orthorhombic CaO<sub>2</sub>Pb<sub>3</sub>Po<sub>2</sub> (Imma) by PBEsol → m<sub>e</sub>* 0.24 mₑ
InGaLu2O6 (C2/m) by PBEsol → m<sub>e</sub>* 0.28 mₑ
CsRbLi2Br4 (Imm2) by TASK (remark: doubtful) → m<sub>e</sub>* 0.45 mₑ
monoclinic O<sub>6</sub>Pt<sub>2</sub>Sn (C2/m) by r²SCAN+D3(BJ) (remark: doubtful) → m<sub>e</sub>* 0.98 mₑ
hexagonal RbS<sub>4</sub>TlY<sub>2</sub> (P-6m2) by PBEsol → m<sub>e</sub>* 0.77 mₑ
SrI2 (R-3m), sheet, 1 layer by mBEEF → m<sub>e</sub>* 0.65 mₑ
orthorhombic BeCdSe<sub>2</sub> (Pmn2<sub>1</sub>) by HISS → m<sub>e</sub>* 0.20 mₑ
ScAsS4 (P-1) by r²SCAN+D3(BJ) → m<sub>e</sub>* 1.00 mₑ
CdPSe2S (C2/m) by rVV10 → m<sub>e</sub>* 0.20 mₑ
lithium niobate-type MgO<sub>3</sub>Ti by SG4 (remark: doubtful) → m<sub>e</sub>* 1.85 mₑ
GaVO4 (C2/m) by optB88-vdW (remark: doubtful) → m<sub>e</sub>* 2.00 mₑ
orthorhombic FHMgO (Pmn2<sub>1</sub>) by SCAN → m<sub>e</sub>* 0.47 mₑ
triclinic AlGaMgS<sub>2</sub>SeTe (P1) by r²SCAN → m<sub>e</sub>* 0.29 mₑ
orthorhombic O<sub>4</sub>ScTa (Pmn2<sub>1</sub>) by PBEsol → m<sub>e</sub>* 0.88 mₑ
monoclinic BaSSr<sub>2</sub>Te<sub>2</sub> (C2/c) by PBEsol (remark: doubtful) → m<sub>e</sub>* 0.39 mₑ
cubic LiNbOsSn (F-43m) by LDA (remark: doubtful: the gap is so narrow that the bands may be inverted) → m<sub>e</sub>* 0.37 mₑ
rhombohedral Ge<sub>3</sub>S<sub>2</sub>Se<sub>2</sub>Sn (R3m) by r²SCAN (remark: doubtful: the gap is so narrow that the bands may be inverted) → m<sub>e</sub>* 0.12 mₑ
trigonal Cs<sub>4</sub>O<sub>6</sub>SSe (P3m1) by PBEsol → m<sub>e</sub>* 1.44 mₑ
tetragonal Cd<sub>2</sub>S<sub>4</sub>Sn (I-42m) by PBEsol → m<sub>e</sub>* 0.21 mₑ
monoclinic HgS (C2) by PBEsol → m<sub>e</sub>* 0.74 mₑ; vs lab value: HgS (β, F-43m): electron mass 0.028 m_e
trigonal Ba<sub>2</sub>SnTe<sub>3</sub> (P-3m1) by r²SCAN+SOC → m<sub>e</sub>* 0.27 mₑ
monoclinic CrF<sub>8</sub>Sc<sub>2</sub> (C2/m) by r²SCAN+rVV10 → m<sub>e</sub>* 2.31 mₑ
monoclinic Ga<sub>2</sub>InTe<sub>3</sub> (C2/m) by vdW-DF-cx → m<sub>e</sub>* 0.22 mₑ
monoclinic CrISe (P2<sub>1</sub>/m), atomically thin sheet, 1 layer by LDA → m<sub>e</sub>* 0.52 mₑ
trigonal AlGeTe<sub>3</sub> (P-31m) by vdW-DF-cx (remark: doubtful) → m<sub>e</sub>* 0.11 mₑ
monoclinic H<sub>2</sub>LiN (C2/c), atomically thin sheet, 3 layers by GLLB-SC → m<sub>e</sub>* 0.64 mₑ
La2OSe2 (Cmc21) by r²SCAN+rVV10 → m<sub>e</sub>* 0.61 mₑ
monoclinic Cl<sub>2</sub>Se<sub>2</sub>Th (C2/m), atomically thin sheet, 3 layers by HSE12 → m<sub>e</sub>* 1.29 mₑ
monoclinic Hf<sub>2</sub>O<sub>6</sub>PbSr (Cm) by SCAN → m<sub>e</sub>* 0.64 mₑ
orthorhombic CaGe<sub>4</sub>MgO<sub>10</sub> (Pmc2<sub>1</sub>) by r²SCAN → m<sub>e</sub>* 0.33 mₑ
cubic Cl<sub>6</sub>CsFrTe (F-43m) by MS2 → m<sub>e</sub>* 0.73 mₑ
orthorhombic Ba<sub>2</sub>SiTe<sub>4</sub> (Ama2) by LDA → m<sub>e</sub>* 0.38 mₑ